Calculated properties

As2Fr2Sn (Ibam)
functional: HSE06
calculated band-gap energy: 1.29 eV

ordered Mg0.5Cd0.5S (P3m1)
functional: HSE06
calculated band-gap energy: 3.06 eV

ordered Hg0.5Cd0.5Te (I-42d)
functional: r2SCAN+rVV10
bulk modulus: 43 GPa

ordered CrI1.5Cl1.5 (P1)
functional: r2SCAN+rVV10
calculated band-gap energy: 1.45 eV